DFT (PBE) run on lead germanide (PbGe) [F-43m, no. 216], (110) slab, thickness t = 6.8 Å finished: density of states N(E) averaged over approximately EF ± 0.2 eV = 0.429 states/eV per atom
DFT (PBE) run on CuPt-ordered InGaP2 [R3m], neutral Li interstitial, 28-atom cell finished: maximum host-atom displacement Δr_max = 0.075 Å
LAK run on orthorhombic silver(I) sulfate [Fddd, no. 70], (001) slab, thickness t = 12.3 Å (remark: doubtful: it includes the strain energy of another functional's geometry) finished: surface energy = 0.56 J m⁻²
DFT (PBE) run on SnGeSb4Se8, sheet (remark: doubtful: it includes the strain energy of another functional's geometry) finished: E_form = -0.27 eV/atom
MS2 run on Al-Ag compound AlAg [P4/mmm, no. 123] (remark: doubtful: it includes the strain energy of another functional's geometry) finished: enthalpy of mixing ΔH_mix with respect to pure Fm-3m silver and Fm-3m aluminum = -38.63 meV atom⁻¹
WC run on Zn5SSe2Te2 [Cm, no. 8], V_Zn^0 center (next to 4 Te), 30 atoms per supercell finished: calculated occupied-unoccupied gap = 0.000 eV
DFT (LDA) run on Hf2CN [P2/m, no. 10], S_N center (site 1 of 2), substituted fraction x = 1/6 (remark: doubtful: it includes the strain energy of another functional's geometry) finished: energy of substitution = 2.87 eV
DFT (PBEsol) run on vanadium nickel silicide (VNiSi) [F-43m, no. 216], (110) slab, thickness t = 9.6 Å finished: average distance from each atom to its closest neighbor = 2.298 Å, height difference between the highest and lowest nuclei in the film = 7.809 Å, minimum distance between any two atoms = 2.251 Å
PW91 run on CoN [F-43m], (110) surface, 7.5 Å film (remark: doubtful: it includes the strain energy of another functional's geometry) finished: surface energy = 1.18 J m⁻²
HSE06@PBE run on HfO2 [P42/nmc], (100) surface, 10.8 Å film finished: calculated minimum vertical band gap = 5.533 eV [lab value: bulk HfO2 (phase not stated): smallest direct gap 5.9 eV]
TPSS run on La3Si2N3O4 [Immm, no. 71] finished: calculated width of the largest electronic gap close to EF = 1.020 eV, calculated occupied-unoccupied gap = 1.020 eV
PET-OMat-S (machine-learned potential) run on Co-Ni-Cu compound Co4Ni3Cu5 [Pmm2, no. 25] finished: volume per atom = 11.2 Å3/atom
revPBE+D3 run on zinc-blende ZnS [F-43m, no. 216], Cu_Zn center, 25% Cu substitution (remark: doubtful) finished: total spin moment ms of the cell = 0.304 Bohr magnetons, maximum atom-resolved spin moment = 0.117 Bohr magnetons
DFT (PBEsol) run on Li2SbNbO6 [Amm2, no. 38], (010) slab, thickness t = 10.0 Å finished: conduction band minimum below the vacuum level = 6.19 eV
PBE+D3(BJ) run on ordered InSe0.5S0.5 [P3m1, no. 156], 2D sheet, 1 layer thick finished: electron effective mass m* = 0.22 m_0
MEAM (force field) run on Co-Pt compound Co5Pt [P2/m, no. 10], (001) slab, thickness t = 12.2 Å finished: surface energy = 1.75 J m⁻²